Computed values

Within rev-vdW-DF2, In2O2ClBr (Pmm2, No. 25) is found to have a formation energy of -1.5 eV/atom. Au (Fm-3m) (-0.75% biaxial strain in the (111) plane) was studied in DFT (r2SCAN) (remark: doubtful: two programs disagree under PBEsol), where its reflectance at 589 nm equals 73.41 %, its refractive index at 589 nm equals 0.660, its extinction coefficient at 589 nm equals 2.679 and its refractive index at 193 nm equals 1.693. In the lab, unstrained Au (Fm-3m) shows a refractive index of 0.194 (at 1000 nm, polarization of reflected light). Hf2Nb3Te4 (Cm) (+1.2% shear strain between [001] and [010]) was studied in PET-OMAD-S (machine-learned potential), where its energy relative to the unstrained cell equals 0.611 meV/atom and its shear stress equals 0.723 GPa. Co2Rh3Mo (P-6m2, No. 187) was studied in PET-OMat-S (machine-learned potential), where its volume equals 13 Å³/atom. Within SCAN+rVV10, Ti2K2O5 (C2/m, No. 12) is found to have a volume of 15 Å³/atom. CuMnHf4 (P4/mmm, No. 123) was studied in DFT (PBEsol), where its volume equals 18 Å³/atom. Within PBEsol+DMFT, NaRuBiSbO6 (R3) is found to have a largest lasting moment of a d shell in the paramagnet of 0.916 μB and a largest instantaneous moment of a d shell of 1.382 μB. Within TPSS, Ti3MgN (Pm-3m, No. 221) is found to have a density of states within about 0.2 eV of the Fermi level of 0.635 states/eV per atom. Within hybrid DFT (HSE06), SnCuBaF6 (C2, No. 5) is found to have a magnetic moment of 0.1 μB/atom. AlYSc2N4 (P4mm, No. 99) (in the Sc2InAlN4 lattice) was studied in hybrid DFT (HSE06), where its computed smallest direct gap equals 0.902 eV. Ta2Se5 (Pmmn, No. 59) was studied in HSE06+D3, where its volume equals 33 Å³/atom. Within MVS, Al2RuTi (F-43m, No. 216) ((111) biaxial strain, ε = +1.5%) is found to have a hole mass (harmonic mean over directions) of 0.612 m_e. Zn3HgS3Te (P3m1, No. 156) was studied in Stillinger-Weber (force field), where its elastic constant C44 equals 26.09 GPa, its Poisson's ratio (Hill average) equals 0.343, its longitudinal speed of sound in a polycrystal equals 5.048 km/s, its transverse speed of sound in a polycrystal equals 2.467 km/s and its elastic Debye temperature equals 288.6 K. Within vdW-DF3-opt2, a sheet of GaB3N2P2 (-2% uniaxial strain in its plane, at right angles to a shortest lattice vector) (remark: doubtful: the cell may not be fully relaxed) is found to have an ionization potential of 5.4 eV. Within MACE-MPA-0 (machine-learned potential), PuGe (Pnma, No. 62) (remark: doubtful: it relaxed to a cell whose proportions differ from the given one's by over 8%) is found to have an elastic Debye temperature of 169.6 K. zinc-blende BeS ((001) biaxial strain, ε = +2%) was studied in hybrid DFT (HSE06), where its computed band gap equals 3.8 eV. When unstrained BeS (F-43m) is measured, the band gap is 5.5 eV. ZrSnO3 (P4mm, No. 99) was studied in DFT (PBEsol), where its lowest optical phonon at the zone centre (negative if imaginary) equals -119.9 cm⁻¹. marcasite FeS2 (Pnnm, No. 58) (under uniaxial strain of +1.2% in the [010] direction) was studied in PET-OMAD-S+D3(BJ) (machine-learned potential), where its energy relative to the unstrained cell equals 2.321 meV/atom and its uniaxial stress, positive in tension equals 4.840 GPa. IrBa2O4 (P2/m, No. 10) was studied in SevenNet-0 (machine-learned potential), where its shear modulus (Hill average) equals 25.47 GPa, its Young's modulus (Hill average) equals 67.89 GPa, its Poisson's ratio (Hill average) equals 0.333, its longitudinal speed of sound in a polycrystal equals 4.008 km/s, its transverse speed of sound in a polycrystal equals 2.007 km/s and its elastic Debye temperature equals 247.3 K. Within SevenNet-l3i5 (machine-learned potential), SnTi3C (Pm-3m, No. 221) (remark: without LO-TO splitting) is found to have a highest zone-center phonon of 493 cm-1. Within CHGNet 0.3.0 (machine-learned potential), W3MoO12 (I4mm) (at 3 GPa) is found to have a volume of 14 Å³/atom. AgBaSeF (P4/nmm, No. 129) was studied in DFT (r2SCAN), where its elastic Debye temperature equals 231.4 K. Within DFT (r2SCAN), Sr4Ba2N3H3 (C2/m, No. 12) ((010) biaxial strain, ε = +1%) is found to have a computed band gap of 2.0 eV. Within hybrid DFT (HSE06), InAlCu2O4 (R-3m, No. 166) is found to have an electron effective mass of 0.65 m_e.